RuSi2Al6 [P-62m] by rev-vdW-DF2 (remark: doubtful: it includes the strain energy of another functional's geometry) => formation energy -0.2 eV atom⁻¹